Y3CuAg2 [P4/mmm]; r2SCAN; elastic constant C44 36.19 GPa; Poisson's ratio (Hill average) 0.303; longitudinal speed of sound in a polycrystal 4.202 km/s; transverse speed of sound in a polycrystal 2.234 km/s; elastic Debye temperature 262.1 K